Computed values

compound & case & functional & result \\
\hline
gaseous B(NH2) & name: amidoboron & ωB97M-V without VV10//ωB97X-D3(BJ) & dipole moment μ 3.75 D \\
gaseous CuCp(PH3) & - & PBE0-D3(BJ) & molecular dipole moment 3.59 D; E(HOMO) -5.73 eV; calculated energy difference between the LUMO and the HOMO 5.16 eV; ZPE correction to the electronic energy 290.3 kJ/mol; S°(298 K) 363 J/(mol K); calculated harmonic wavenumber of the strongest IR absorption band 1027 cm⁻¹ \\
gaseous GaH3(PH3) & name: trihydrido(phosphine)gallium & ωB97M-V without VV10//ωB97X-D3(BJ) & dipole moment μ 3.86 D \\
isolated neutral Na–Os atom pair & lowest electronic state located, positive if the negative end points away from Os & scalar-relativistic r2SCAN & net electric dipole at a pair distance of 0.25 Å 2.38 D; net electric dipole at a pair distance of 0.3 Å 0.76 D; net electric dipole at a pair distance of 0.35 Å 0.42 D; net electric dipole at a pair distance of 0.4 Å -0.27 D; net electric dipole at a pair distance of 0.45 Å -1.72 D; net electric dipole at a pair distance of 0.5 Å -1.39 D \\
gaseous SiCl(OMe) & name: chloro(methoxo)silicon & ωB97M-V without VV10//ωB97X-D3(BJ) & dipole moment μ 1.66 D \\
isolated neutral Se–In atom pair & lowest electronic state located, positive if the negative end points away from In & scalar-relativistic r2SCAN & net electric dipole at a pair distance of 0.3 Å 3.20 D; net electric dipole at a pair distance of 0.35 Å -1.37 D; net electric dipole at a pair distance of 0.45 Å -2.46 D; net electric dipole at a pair distance of 0.5 Å -3.41 D; net electric dipole at a pair distance of 0.6 Å 0.16 D; net electric dipole at a pair distance of 0.7 Å -1.09 D \\
an isolated pair of neutral Al and S atoms & lowest electronic state found, positive if the S end is positive & scalar-relativistic r2SCAN & net electric dipole at a pair distance of 0.9 Å 0.38 D; net electric dipole at a pair distance of 1 Å 0.32 D; net electric dipole at a pair distance of 1.1 Å -0.04 D; net electric dipole at a pair distance of 1.2 Å -0.62 D; net electric dipole at a pair distance of 1.3 Å -1.25 D; net electric dipole at a pair distance of 1.4 Å -1.79 D \\
gaseous SiI(CH3)2(N(CH3)2) & - & ωB97X-D3(BJ) & μ 2.62 D \\